reaction cyclo[CH(SiCl3)CHCHCHCH]* → (Cp)* + SiCl3* on Si/Ti-terminated Ti5Si3(0001) by r2SCAN+rVV10//rev-vdW-DF2 (remark: not checked against measurements; run without spin, with rev-vdW-DF2's change with spin added; the program warned about an electronic state) => surface reaction energy ΔE, each adsorbate in its own cell -2.58 eV
otherwise Cl-covered Ge(001)-2×1, reaction Cl* + H* → HCl(g) (recombinative desorption) at the two atoms of one dimer (Ge-Cl and Sn-H), 2.56 nm² cell by RPBE//r2SCAN+rVV10 (remark: not checked against measurements) => reaction energy to the separated products 0.72 eV, ΔE_r to the adsorbed product state, prior to desorption 0.51 eV, desorption energy of the volatile product 0.21 eV
dissociation of SiH3I* into SiH2I* and H* on the Si-terminated HfSi(210) surface (lattice parameters b < c < a) by RPBE//rev-vdW-DF2 (remark: not checked against measurements) => surface reaction energy ΔE, each adsorbate in its own cell 0.07 eV
amorphous SiOₓ with x = 1.5 (modelled as Si44O66), reaction Si-O + HCl → Si-Cl + H-O of one molecule with one Si-O bond, lowest found in a search over such bonds by r2SCAN+rVV10 (remark: this method missed its lab check on reaction energies; the glass is a bond-switching model) => energy of reaction from the separated gas molecule and glass, negative when energetically favored -0.25 eV
the reaction CH3CH2CH* → CH3CH2C* + H* on Si-terminated Mo5Si3(110) by RPBE//rev-vdW-DF2 (remark: not checked against measurements) => surface reaction energy ΔE, each adsorbate in its own cell -0.11 eV
the reaction C2H2* → 2 CH* on Si-terminated Mo3Si(110) precovered with 17.7 Si per nm², 1.35 nm² cell by rev-vdW-DF2 (remark: not checked against measurements; the surface itself rearranges; an adsorbed state may be short-lived; the search may have missed a lower arrangement of the layer) => surface reaction energy ΔE, each adsorbate in its own cell -0.24 eV
α-quartz SiO2(0001) with 9.7 F per nm², etch step (*O)2SiF2 + HF(g) + H2O(g) → (*O)SiF3 + *OH + H2O(g) (HF breaking the Si-O back bond, with H2O as the proton's relay), 1.44 nm² cell by rev-vdW-DF2//r2SCAN+rVV10 (remark: not checked against measurements; a state may be no true minimum) => ΔE (separated reactants → separated products) 0.06 eV
amorphous SiO2 with one OH group to six Si (modelled as Si36O75H6), reaction Si-O + HBr → Si-Br + H-O of one molecule with one Si-O bond, mean over 3 typical bonds by r2SCAN on r2SCAN+rVV10 geometries (remark: the same calculation in r2SCAN+rVV10 missed its lab check on reaction energies; the glass is a bond-switching model; at some sites the attacked bond doesn't fully break) => energy of reaction from the separated gas molecule and glass, negative when energetically favored 1.55 eV